First-principles data

When the (10-11) surface of BaCa2P2 (P-3m1) (ending in Ca over P) is calculated with r²SCAN+rVV10, the isotropic surface stress f (tensile positive) is 0.9 N/m.